Calculated properties

According to B2GP-PLYP-D3(BJ)//ωB97X-D3(BJ), the gas-phase dissociative electron attachment e⁻ + ZnH(vinyl) → ZnH⁻ + C2H3 (remark: not checked against measurements) has a thermochemical threshold energy at 0 K of 2.73 eV.
According to r2SCAN meta-GGA, a Zn atom (bonded to 5 O; 2.63 Å from the defect) at interstitial H (charge -1; as H on metal; nearest metals Zn at 1.6 Å, Zn at 1.8 Å, In at 2.2 Å, Zn at 2.6 Å and Zn at 3.4 Å) in indium zinc oxide (amorphous, 1 In per 3 Zn) (remark: not checked against measurements; a learned potential made the glass; usually not the lowest form at this charge; includes a lasting rearrangement of the glass; without the cell's charged background, about 0.2 eV higher per unit of positive charge; with the core hole its sign may differ) has an initial-state Zn 1s binding-energy shift (relative to its element's mean in the defect-free film) of 0.01 eV and an initial-state Zn 1s binding-energy shift (relative to the same atom without the defect) of 0.00 eV.
At the PBE0-D3(BJ) level, the gas-phase reaction SeH(OMe) → SeH + OMe shows a Se-O distance to the leaving ligand in the reactant of 1.793 Å, a total Wiberg-Mayer bond order to the leaving ligand of 0.89, a relaxed force constant of the bond that breaks of 348 N/m, a Bader charge on the leaving ligand in the reactant of -0.47 e and an electronic dissociation energy to unrelaxed fragments of 231 kJ/mol.
According to LAK ΔSCF on r²SCAN geometries, an O atom (neighbours Ga at 1.83 Å (which has 4 O), Ga at 1.86 Å (3 O), Zn at 1.93 Å (4 O); 2.71 Å from the defect) at an O vacancy (charge 0; the missing O was bonded to 3 In and 1 Ga; nearest metals Ga at 1.8 Å, In at 2.0 Å, In at 2.4 Å, In at 2.5 Å and Ga at 3.5 Å) in non-crystalline In–Ga–Zn oxide with [In]:[Ga]:[Zn] = 2:1:2 (remark: not checked against measurements; a learned potential made the glass) has a core-level O 1s binding-energy shift (relative to its element's mean in the defect-free film) of 0.48 eV.
At the ωB97M-V//PBE0-D3(BJ) level, the gas-phase reaction InMe → In + Me (remark: not checked against measurements; spin-orbit coupling is treated only roughly) shows a bond dissociation enthalpy at 298 K of 217.8 kJ/mol, a Gibbs energy of reaction at 298 K and 1 bar of 185 kJ/mol, a Gibbs energy of reaction at 500 K and 1 bar of 163 kJ/mol and a Gibbs energy of reaction at 700 K and 1 bar of 140 kJ/mol.
According to rev-vdW-DF2//PBE0-D3(BJ), the gas-phase reaction Al(MeCp)Cl2 → AlHCl2 + cyclo[C(CH2)CHCHCHCH] (remark: the same calculation in ωB97M-V missed its lab check on main-group barriers; the saddle lies below the separated products; a bond opens before this saddle, over an unknown barrier) has an activation enthalpy at 298 K (one step) of 174.4 kJ/mol.
At the optB88-vdW//rev-vdW-DF2 level, the reaction AlH(Cp)* → AlH* + (Cp)* on Al-terminated Al3Ta(110) (remark: the same calculation in rev-vdW-DF2 missed its lab check; the saddle has no imaginary mode on a rigid slab) shows an activation barrier from the adsorbed reactant of 0.70 eV.
At the HSE06 hybrid DFT level, Pd replacing Hf in monoclinic HfO2 (space group P2_1/c, No. 14) (in its lowest form at each charge) (remark: not checked against measurements) shows a change in formation energy at a hydrostatic volume change of -1.5% (charge -2, Fermi level at the valence band top) of 109 meV, a change in formation energy at a hydrostatic volume change of +1.5% (charge -2, Fermi level at the valence band top) of -102 meV, a change in formation energy at -2% biaxial strain in the (001) plane (charge -2, Fermi level at the valence band top) of 490 meV, a change in formation energy at +2% biaxial strain in the (001) plane (charge -2, Fermi level at the valence band top) of -371 meV, a change in formation energy at -1% strain under uniaxial stress along [100] (charge -2, Fermi level at the valence band top) of 76 meV and a change in formation energy at +1% strain under uniaxial stress along [100] (charge -2, Fermi level at the valence band top) of -86 meV.
At the r²SCAN with a full core hole level, an O atom (neighbours Zn at 1.97 Å (which has 4 O), In at 2.17 Å (5 O), In at 2.25 Å (6 O), In at 2.33 Å (6 O)) in amorphous In-Ga-Zn oxide (In:Ga:Zn = 4:1:1) (defect-free, quenched sample 1, 1 eV broadening, energy scale calibrated to ZnO's measured peak) (remark: not checked against measurements; a learned potential made the glass) shows a peak cross-section of the O K-edge absorption (1st of 4 peaks) of 1.03 Mb, a peak cross-section of the O K-edge absorption (2nd of 4 peaks) of 0.88 Mb, a peak cross-section of the O K-edge absorption (3rd of 4 peaks) of 0.53 Mb and a peak cross-section of the O K-edge absorption (4th of 4 peaks) of 0.38 Mb.
At the transition-state theory on ωB97M-V//PBE0-D3(BJ) with Lindemann falloff level, the gas-phase reaction CH3NHCH2CH2N(CH3)CH3 → CH3N(CH3)CHCH2 + CH3NH2 (remark: this method missed its lab check on main-group rates) shows a log10 of the rate constant in s⁻¹ (300 °C, in 100 Pa of N2) of -11.4.
According to GGA-PBEsol, v_Mo-mediated W_Mo diffusion in body-centered cubic Mo (path: the lowest for long-range travel) (remark: a rival form or path lies close; this method missed its lab check) has a lowest principal value of the saddle's elastic dipole less the ground state's orientation average (positive if it expands the crystal) of -4.9 eV, a middle principal value of the saddle's elastic dipole less the ground state's orientation average (positive if it expands the crystal) of 2.0 eV and a highest principal value of the saddle's elastic dipole less the ground state's orientation average (positive if it expands the crystal) of 2.0 eV.
According to r²SCAN-D4//ωB97X-D3(BJ), cleavage of the Ir(O)H2–O bond in gas-phase IrO2H2 (remark: not checked against measurements) has a bond dissociation energy at 0 K of 5.22 eV.